LiBaMnO3 (Cmcm) by r²SCAN+U -> highest spin moment in any atom-centred sphere 3.22 Bohr magnetons
YMn4Si2 (Cmmm) by r²SCAN -> highest spin moment in any atom-centred sphere 3.45 Bohr magnetons